{"formula": "wurtzite gallium mononitride", "case": "(Ca(Ga) + Fe(Ga)) complex, charge +1, spin 5/2, about Cs symmetry, nucleus: Ga with 4 N at 1.92 to 1.97 Å, 5.29 Å from the atom with the most spin", "xc": "HSE06", "remark": "the ground state is unsure", "⁶⁹Ga quadrupole coupling constant [MHz]": 22.1, "EFG asymmetry parameter η": 0.34, "N↑ − N↓ in the atom's Voronoi cell [electrons]": -0.007, "s-orbital spin population in the atom's PAW sphere [electrons]": -0.005, "p-projected spin magnetization within the atom's PAW sphere [electrons]": -0.010, "d-projected spin magnetization within the atom's PAW sphere [electrons]": 0.008}
{"formula": "beta-gallia", "sg": "#12", "case": "(C(O) + Si(Ga)) complex, charge 0, spin 1/2, on the Ga site with 4 O at a mean 1.84 Å and the O site with 3 Ga at a mean 1.87 Å, about C1 symmetry, nucleus: Ga with 1 C at 1.94 Å and 5 O at 1.98 to 2.20 Å, 1.94 Å from the atom with the most spin", "xc": "HSE06", "⁶⁹Ga quadrupole coupling constant [MHz]": -52.2, "EFG asymmetry parameter η": 0.39, "N↑ − N↓ in the atom's Voronoi cell [electrons]": 0.002, "s-orbital spin population in the atom's PAW sphere [electrons]": -0.010, "p-projected spin magnetization within the atom's PAW sphere [electrons]": -0.004, "d-projected spin magnetization within the atom's PAW sphere [electrons]": 0.008}